Compound, Space group, Case, Method, Remark, Fermi contact term for ⁶⁹Ga [MHz], Anisotropic part (A∥ − a_iso)/2 of the ⁶⁹Ga hyperfine interaction [MHz]
wurtzite GaN, P63mc, "Li on Ga's site next to a vacancy of N, charge 0, spin 1/2, about Cs symmetry, nucleus: Ga with 4 N at 1.93 to 1.98 Å, 6.21 Å from the atom with the most spin", DD-PBE0 on HSE06 geometries, "this charge is never the stable one; rough, as it's sensitive to the k-mesh; the isotropic part lacks core polarization", 18.9, 1.23
monoclinic gallium oxide, -, "tin–magnesium complex (Sn_{Ga}–Mg_{Ga}), charge +1, spin 1/2, on the Ga site with 6 O at a mean 2.00 Å and the Ga site with 6 O at a mean 2.00 Å, about C1 symmetry, nucleus: Ga with 4 O at 1.81 to 1.92 Å, 1.92 Å from the atom with the most spin", PBEsol on HSE06 geometries, the isotropic part lacks core polarization, -56.5, 1.78